Computed values

compound	space group	theory	result	observed
β-InSe	P63/mmc	r²SCAN	hole mass in the heaviest direction 1.70 mₑ; holes' distance to the next band at their edge 1.14 eV; electrons' least distance to the next band, among the states near their edge 1.14 eV; holes' least distance to the next band, among the states near their edge 0.98 eV; mean electron mass within the layers in r2SCAN 0.15 mₑ	InSe (γ, R3m): hole mass 0.17 m_e (along c, photoluminescence)
tetragonal RbCuSe	P4/nmm	r²SCAN	net magnetic moment 0.0 μB/atom	-
BaBeS2	C2/c	r²SCAN	density 3.86 g/cm³; cohesive energy 4.72 eV/atom	-
tetragonal CaWO₄ (calcium tungstate)	I4₁/amd	r2SCAN+rVV10	net magnetic moment 0.0 μB/atom	-
trigonal ZrSeS	P3m1	DD-RSH-CAM with spin-orbit coupling	calculated band gap 1.0 eV	ZrSeS (P-3m1): band gap 1.46 eV (single crystal, n-type, approximate)
Ba2CuZn	R3m	r²SCAN	formation energy -0.1 eV/atom	-
orthorhombic K₂Li₂ZrSe₄	C222	r²SCAN	density 3.35 g/cm³; energy above competing phases 49 meV/atom; cohesive energy 3.79 eV/atom	-
hexagonal Ca₃Au₅	P6̄2m	GGA-PBE	formation energy -0.8 eV/atom	-